According to HSE06 on r2SCAN geometries, an O atom (bonded to 1 In and 3 Zn; 3.64 Å from the defect) at an O vacancy holding one H (charge -1; as H on metal; the missing O was bonded to 2 In, 1 Ga and 1 Zn; nearest metals Zn at 2.1 Å, Ga at 2.2 Å, In at 2.6 Å, Ga at 3.2 Å and In at 3.2 Å) in amorphous InGaZnO4 of low density (4.75 g/cm³) (remark: such values missed their lab check; a learned potential made the glass; it may ionize in a larger cell; metals trap two of the electrons, and in HSE06 such forms are almost never as stable as charge +1; includes a lasting rearrangement of the glass) has a ¹⁷O NMR quadrupolar coupling parameter C_Q of -1.59 MHz.
According to r2SCAN meta-GGA, an O atom (bonded to 1 In and 3 Zn; 2.94 Å from the defect) at an O vacancy (charge 0; the missing O was bonded to 1 In and 3 Zn; nearest metals Zn at 1.8 Å, Zn at 1.8 Å, Zn at 1.8 Å, In at 2.2 Å and Zn at 3.1 Å) in a-In-Zn-O (cation ratio In:Zn = 1:3) (remark: such values missed their lab check; a learned potential made the glass; includes a lasting rearrangement of the glass) has a ¹⁷O NMR quadrupolar coupling parameter C_Q of -1.65 MHz and a η (EFG) of 0.62.
According to HSE06 on r2SCAN geometries, an O atom (bonded to 2 In and 1 Zn; 2.87 Å from the defect) at interstitial H (charge -1; as H on metal; nearest metals Zn at 1.7 Å, Ga at 1.9 Å, Zn at 2.6 Å, Ga at 2.9 Å and In at 3.0 Å) in amorphous 1:2:1 indium-gallium-zinc oxide (remark: such values missed their lab check; a learned potential made the glass; usually not the lowest form at this charge; includes a lasting rearrangement of the glass) has a ¹⁷O NMR quadrupolar coupling parameter C_Q of 5.78 MHz.
At the HSE06 on r2SCAN geometries level, an O atom (of a hydroxyl; neighbours Zn at 2.08 Å (which has 4 O), In at 2.24 Å (6 O), In at 2.24 Å (5 O); H at 0.971 Å; 0.97 Å from the defect) at interstitial H (charge -1; as a hydroxyl; nearest metals Zn at 2.4 Å, Zn at 2.4 Å, In at 2.6 Å, In at 2.7 Å and In at 2.9 Å) in amorphous In-Ga-Zn oxide (In:Ga:Zn = 3:1:2) (remark: such values missed their lab check; a learned potential made the glass; the structure isn't a minimum in HSE06; it may ionize in a larger cell; metals trap two of the electrons, and in HSE06 such forms are almost never as stable as charge +1; includes a lasting rearrangement of the glass) shows a ¹⁷O NMR quadrupolar coupling parameter C_Q of -6.15 MHz and a η (EFG) of 0.32.
At the r2SCAN meta-GGA level, an O atom (bonded to 4 In and 1 Zn; 2.66 Å from the defect) at an O vacancy holding one H (charge -1; as H on metal; the missing O was bonded to 2 In and 2 Zn; nearest metals Zn at 2.0 Å, In at 2.3 Å, In at 2.4 Å, Ga at 2.5 Å and Zn at 2.6 Å) in amorphous In-Ga-Zn oxide (In:Ga:Zn = 3:1:1) (remark: such values missed their lab check; a learned potential made the glass; it may ionize in a larger cell; metals trap two of the electrons, and in HSE06 such forms are almost never as stable as charge +1) shows a ¹⁷O NMR quadrupolar coupling parameter C_Q of -2.17 MHz and a η (EFG) of 0.11.
According to r2SCAN meta-GGA, an O atom (of a hydroxyl; neighbours In at 2.30 Å (which has 6 O), In at 2.33 Å (5 O), In at 2.33 Å (5 O); H at 0.971 Å; 0.97 Å from the defect) at interstitial H (charge -1; as a hydroxyl; nearest metals Zn at 2.5 Å, In at 2.7 Å, In at 2.7 Å, In at 2.9 Å and Ga at 3.1 Å) in amorphous In-Ga-Zn oxide (In:Ga:Zn = 4:2:3) (remark: such values missed their lab check; a learned potential made the glass; it may ionize in a larger cell; metals trap two of the electrons, and in HSE06 such forms are almost never as stable as charge +1) has a ¹⁷O NMR quadrupolar coupling parameter C_Q of -6.54 MHz and a η (EFG) of 0.45.
According to r2SCAN with semicore states, an O atom (bonded to 2 In and 1 Ga at 1.85 to 2.22 Å) in a-In-Ga-O (cation ratio In:Ga = 1:1) (quenched sample no. 2, free of defects) (remark: such values missed their lab check; a learned potential made the glass; the sign means little, as η is near 1) has a ¹⁷O NMR quadrupolar coupling parameter C_Q of 2.86 MHz.
According to LAK on r2SCAN geometries, an O atom (bonded to 2 In and 1 Ga at 1.87 to 2.23 Å) in amorphous 2:1:1 indium-gallium-zinc oxide (quenched sample no. 1, free of defects) (remark: such values missed their lab check; a learned potential made the glass) has a ¹⁷O NMR quadrupolar coupling parameter C_Q of 3.78 MHz.
According to HSE06 on r2SCAN geometries, an O atom (bonded to 1 In, 1 Ga and 2 Zn at 1.89 to 2.49 Å) in amorphous In-Ga-Zn oxide (In:Ga:Zn = 1:1:2) (defect-free, quenched sample 2) (remark: such values missed their lab check; a learned potential made the glass) has a ¹⁷O NMR quadrupolar coupling parameter C_Q of 4.32 MHz.
According to r2SCAN meta-GGA, an O atom (bonded to 1 In and 2 Zn; to 1 In and 3 Zn without the defect; 2.44 Å from the defect) at an O vacancy (charge 0; the missing O was bonded to 1 Ga and 3 Zn; nearest metals Zn at 1.5 Å, Ga at 1.6 Å, Zn at 2.2 Å, Zn at 2.6 Å and Zn at 2.8 Å) in amorphous 1:1:4 indium-gallium-zinc oxide (remark: such values missed their lab check; a learned potential made the glass; includes a lasting rearrangement of the glass; the sign means little, as η is near 1) has a ¹⁷O NMR quadrupolar coupling parameter C_Q of 4.62 MHz and a η (EFG) of 0.93.
According to LAK on r2SCAN geometries, an O atom (bonded to 3 In; 2.89 Å from the defect) at an O vacancy (charge +2; the missing O was bonded to 4 In; nearest metals In at 2.3 Å, In at 2.3 Å, In at 2.5 Å, In at 2.6 Å and Ga at 3.7 Å) in amorphous 4:1:1 indium-gallium-zinc oxide (remark: such values missed their lab check; a learned potential made the glass) has a ¹⁷O NMR quadrupolar coupling parameter C_Q of 4.90 MHz.
According to r2SCAN meta-GGA, an O atom (bonded to 1 Ga and 3 Zn; 3.04 Å from the defect) at an O vacancy holding one H (charge +1; as H on metal; the missing O was bonded to 2 Ga and 2 Zn; nearest metals Ga at 1.9 Å, Zn at 2.1 Å, Zn at 2.5 Å, Ga at 3.0 Å and Zn at 3.1 Å) in amorphous 1:3:6 indium-gallium-zinc oxide (remark: such values missed their lab check; a learned potential made the glass) has a ¹⁷O NMR quadrupolar coupling parameter C_Q of -2.99 MHz and a η (EFG) of 0.85.